Calculated properties

Within ωB97M-V//ωB97X-D3(BJ), the gas-phase dissociation SiH2(tBu)⁻ → SiH(tBu)⁻ + H (remark: not checked against measurements) is found to have a dissociation energy at 0 K of 3.36 eV.
Within ωB97M-V//ωB97X-D3(BJ), the gas-phase dissociation GeH2(SMe2)⁻ (in loosely held pieces) → GeH2⁻ + Me2S (remark: not checked against measurements) is found to have a dissociation energy at 0 K of 0.29 eV.
the gas-phase dissociation TiCp(OMe)2⁺ → Ti(OMe)2⁺ + Cp was studied in ωB97M-V//ωB97X-D3(BJ) (remark: not checked against measurements), where its dissociation energy at 0 K equals 3.86 eV.
gas-phase bond cleavage in CFCl2I⁻ yielding CFClI + Cl⁻ was studied in ωB97M-V//ωB97X-D3(BJ) (remark: not checked against measurements), where its dissociation energy at 0 K equals 1.18 eV.